Calculated properties

Formula; Space group; Case; Theory; Remark; Density of states within about 0.4 eV of the Fermi level [states/eV per atom]
antiperovskite La3AlN; Pm-3m; Ge substituting for Al, 1 in 8; r2SCAN+SOC; -; 0.505
Sc6N5; C2/m; neutral nitrogen vacancy (V(N)) (site 1 of 3), 33-site supercell; PBEsol; -; 0.293
ZrTi2Fe3; P4/mmm; neutral titanium vacancy (V(Ti)), 54-site supercell; HLE17; doubtful; 0.573
SrMgPdAg; R3m; Cu substituting for Pd, 1 in 8; HSE06; -; 0.356
rubidium copper trifluoride; Cmmm; -; HSE06; -; 0.152
Sc6ZrS8; Fm-3m; neutral zirconium on the sulfur site (Zr(S)) (5-fold site), 30-site supercell; r2SCAN+SOC; -; 0.503
TiMo3N4; P63/mmc; C substituting for N (next to 6 Mo), 4.17% C; r2SCAN+D3(BJ); -; 0.438
Cu10Sn3; P63/m; -; vdW-DF2; -; 0.230
HfWZn4; F-43m; neutral zinc on the tungsten site (Zn(W)), 24-site supercell; MS0; -; 0.424
Mg8Pt2Bi3; Cmmm; neutral magnesium on the platinum site (Mg(Pt)), 26-site supercell; HSE06; -; 0.304
Rh2Pd; P-3m1; Ag substituting for Pd, 1 in 9; r2SCAN; -; 1.508
Nb2MoZn; P4/mmm; substitutional hafnium on the niobium site (Hf(Nb)), 1 in every 16 substituted; PBEsol; -; 0.565
ScTi2Al4; I4/mmm; -; r2SCAN; -; 0.825
Cu3Au-type Pt3In; -; substitutional titanium on the indium site (Ti(In)), 1 in every 8 substituted; LDA; -; 0.659
In6AsSb5; Amm2; -; HSE06; -; 0.286
LaPtAs; P-6m2; -; PBEsol; -; 0.389